DFT results

At the TM level, a neutral Ta-on-Nb antisite in Ta4Nb (space group I4/m) (25-atom cell, Nb-rich) (remark: doubtful: it includes the strain energy of another functional's geometry) shows a formation energy E_f of 0.0 eV.
According to HSE12s+SOC, the (112̄0) surface of In₂Ga₃PSb₄ (space group R3m) (6.5 Å thick film) has a VBM depth below vacuum of 5.1 eV.
At the DFT (PBEsol) level, a neutral Al vacancy (site 3 of 6) in Ru3CuAl6 (space group Amm2) (30-atom cell, from the pure elements) shows a formation energy E_f of 2.3 eV.
At the r2SCAN+rVV10 level, the (112̄0) surface of PbCdSnS₃ (space group P3m1) (4.0 Å thick film) shows a theoretical energy gap of 2.2 eV.
At the HISS+SOC level, LaBiO₃ (space group P2₁/c) shows a theoretical energy gap of 2.9 eV.
According to PET-OMAD-S (machine-learned potential), Ru6Pt (space group C2/m) has a wavenumber of the lowest-lying optical phonon at the Brillouin zone centre (negative if imaginary) of 112.1 cm⁻¹.
At the hybrid DFT (HSE06) level, the (110) surface of Ca₃AgIn₂ (space group P4/mmm) (5.2 Å thick film) (remark: doubtful) shows a near-Fermi-level density of states (DOS, window half-width ≈ 0.2 eV) of 0.413 states/eV per atom.
According to hybrid DFT (HSE06), the point defect Co_Pt in 1T-platinum ditelluride (on 1 of 9 sublattice sites) has a ΔE_sub of 0.6 eV.
At the DFT (PBEsol) level, the (101) surface of Ta₂Nb₂Mn (space group I4/mmm) (12.4 Å thick film) shows a theoretical energy gap of 0.0 eV.
At the r2SCAN+D3(BJ) level, the (100) surface of Rb₂N₃I (space group P4/mbm) (15.5 Å thick film) shows a VBM depth below vacuum of 5.5 eV.
At the PET-OMat-S (machine-learned potential) level, the point defect Te_S (next to 2 Sn and 1 Zr) in ZrTiSn₂S₈ (space group P2/m) (on 1 of 16 sublattice sites) (remark: doubtful: it includes the strain energy of another functional's geometry) shows a ΔE_sub of 0.7 eV.
At the hybrid DFT (HSE06) level, ordered Sn₀.₂₅Ge₀.₇₅Te (space group Amm2) (remark: doubtful: it includes the strain energy of another functional's geometry) shows a formation enthalpy of 0.0 eV per atom.
According to TM, the point defect Bi_Cu in 3R-copper(I) aluminate (on 1 of 13 sublattice sites) (remark: doubtful: it includes the strain energy of another functional's geometry) has a ΔE_sub of 1.3 eV.
At the hybrid DFT (HSE06) level, Cd7ZnSe8 (space group Cm) shows a cell length a of 29.12 angstrom, a cell length b of 4.302 angstrom and a unit cell dimension c of 7.464 angstrom.
According to DFT (LDA), Sb2Se5 (space group C2/m) has a formation enthalpy of -0.1 eV per atom.
At the DFT (LDA) level, the (112̄0) surface of TlCrVI₆ (space group P312) (3.5 Å thick film) (remark: doubtful: a label or description may not fit the structure that was computed) shows an electron affinity of 4.7 eV.
According to PET-OMat-S+D3(BJ) (machine-learned potential), Cs₂NaLi₂Br₅ (space group C2/m) has a bulk modulus K of 16 GPa.
At the DFT (r2SCAN) level, the point defect S_Se in Au₃VSe₄ (space group P4̄3m) (on 1 of 16 sublattice sites) shows a cell length a of 6.000 angstrom, an average distance from the dopant site to its 4 nearest neighbors of 2.394 angstrom and a per-atom volume change ΔV/V0 of -0.626 %.
At the hybrid DFT (HSE06) level, the (100) surface of iridium diboride (space group Pmmn) (4.7 Å thick film) shows a near-Fermi-level density of states (DOS, window half-width ≈ 0.2 eV) of 0.152 states/eV per atom.
According to DFT (r2SCAN), a (110) thin film of TaNi₂Al (t ≈ 13 Å, outermost Ni atoms replaced with Pt) has an E_vac − EF of 4.6 eV.
According to DFT (r2SCAN), the point defect Hg_In (10-fold site) in Zn₂In₃ (space group P6₃/mmc) (on 1 of 18 sublattice sites) has a cell length a of 4.485 angstrom, a unit cell dimension c of 12.86 angstrom, an average distance from the dopant site to its 10 nearest neighbors of 3.094 angstrom and a per-atom volume change ΔV/V0 of -0.388 %.
At the DFT (PBEsol) level, Ti₆CuGa₂ (space group P6̄2m) shows a second-order elastic constant C33 of 192.1 GPa, a second-order elastic constant C44 of 72.61 GPa, a Poisson's ratio (Voigt–Reuss–Hill average) of 0.292, a polycrystalline longitudinal elastic wave velocity vl of 6.169 km/s, a polycrystalline shear wave velocity of 3.344 km/s and a Debye characteristic temperature from elastic data of 443.7 K.
According to DFT (PBEsol), the point defect Bi_Ca (site 3 of 3) in Ca₃Gd₄O₉ (space group R3) (on 1 of 6 sublattice sites) has a net spin magnetic moment per cell of 57 μ_B and a max. atomic spin moment ms of 6.850 μ_B.
According to hybrid DFT (HSE06), the (100) surface of SnPtO₄ (space group Cmmm) (13.1 Å thick film) (remark: doubtful: it includes the strain energy of another functional's geometry) has an E_surf of 1.7 J/m2.
At the PET-OMat-S (machine-learned potential) level, Cs2MgCdSb2 (space group P-4m2) shows a polycrystalline shear modulus in the Voigt-Reuss-Hill approximation of 11.10 GPa, a Young's modulus E in the Hill approximation of 27.18 GPa, a second-order elastic constant C11 of 41.83 GPa, a second-order elastic constant C12 of 6.75 GPa, a second-order elastic constant C13 of 9.52 GPa and a second-order elastic constant C33 of 19.77 GPa.
According to DFT (PBEsol), the point defect C_As in In₄P₂AsSb (space group I4̄) (on 1 of 5 sublattice sites) has a ΔE_sub of 3.2 eV.
At the optB86b-vdW level, the point defect Si_As (next to 2 Al and 2 In) in In₂AlAs₃ (space group C222₁) (on 1 of 12 sublattice sites) (remark: doubtful: it includes the strain energy of another functional's geometry) shows a ΔE_sub of 1.6 eV.
According to DFT (r2SCAN), Sr substituting for Ca in BaCaLa2Rh (space group P2/m) (1 in 6) has a cell length a of 5.639 angstrom, a cell length b of 5.638 angstrom, a unit cell dimension c of 6.126 angstrom, an average distance from the dopant site to its 2 nearest neighbors of 3.169 angstrom and a per-atom volume change ΔV/V0 of 0.867 %.
At the MACE-MPA-0+D3(BJ) (machine-learned potential) level, a two-dimensional crystal of GaAlSeS (space group P3̄m1) (layer number N = 1) shows a formation enthalpy of -0.6 eV per atom.
According to MACE-MPA-0 (machine-learned potential), AgCu9 (space group Pmmm) has a polycrystalline shear modulus in the Voigt-Reuss-Hill approximation of 41.90 GPa, a Young's modulus E in the Hill approximation of 112.9 GPa, a Poisson's ratio (Voigt–Reuss–Hill average) of 0.348, a polycrystalline longitudinal elastic wave velocity vl of 4.490 km/s, a polycrystalline shear wave velocity of 2.170 km/s and a Debye characteristic temperature from elastic data of 311.3 K.
At the hybrid DFT (HSE06) level, InGa (space group Cmmm) shows a near-Fermi-level density of states (DOS, window half-width ≈ 0.4 eV) of 0.386 states/eV per atom and a mixing enthalpy (reference states: In and Ga, both in space group I4/mmm) of 33.22 meV/atom.
According to DFT (r2SCAN), the point defect Pt_Ge in beta-germanium(IV) nitride (on 1 of 12 sublattice sites) has a ΔE_sub of 5.2 eV.